- GaF3 (Cmcm): HSE06 calculated E_gap 7.7 eV [lab value: GaF3 (rhombohedral, R-3c): band gap = 9.6 eV]
- K2Pb2O3 (#199): vdW-DF-cx calculated E_gap 1.6 eV
- Rb5SnO3 (#12): r2SCAN+rVV10 calculated E_gap 0.0 eV
- Li2PbGeS4 (#121): HSE06 with spin-orbit coupling calculated E_gap 2.1 eV [lab value: band gap = 2.41 eV (tetragonal)]
- K2CuGaAs2 (#72): DD-r2SCANH with spin-orbit coupling calculated E_gap 1.6 eV
- Au4Ti3O8 (R-3m): r2SCAN calculated E_gap 0.5 eV
- ZnCoS2 (#122): HSE06 calculated E_gap 3.2 eV
- Hg2InNbO6 (R-3): HSE06 calculated E_gap 2.6 eV
- Ti20SnGeS36 (#156): r2SCAN calculated E_gap 0.0 eV
- BiAs3O6 (Pnma): HSE06 calculated E_gap 4.4 eV
- SrLaCuGaO5 (#8): HSE06 calculated E_gap 3.0 eV
- Zn4GeTe5 (#44): DD-RSH-CAM with spin-orbit coupling calculated E_gap 1.7 eV